Simulation summary

- O_i near the a-SiO2/a-InGaZnO4 interface, 1.2 Å into the amorphous InGaZnO4 from interface 1, bonded to 1 In + 1 O at charge +2, bonded to 2 Ga + 1 In at charge -2: TASK (remark: one site in one model; the glass itself may hold the carrier; the defect moves or rebonds away from this site; not converged with the cell's size; the same calculation in HSE06 missed its lab check) transition level above valence band of amorphous InGaZnO4 (0/-2) 0.93 eV
- C on O's site with added F near the interface of amorphous Al2O3 on amorphous InGaZnO4, 1.2 Å into the amorphous InGaZnO4 from interface 1: r²SCAN (remark: one site in one model; one charge is only metastable; the glass itself may hold the carrier; a nearby site is lower; a lower state of another sort isn't counted; includes a wider rearrangement of the stack; the same calculation in HSE06 missed its lab check) transition level above valence band of amorphous InGaZnO4 (+4/+3) -0.03 eV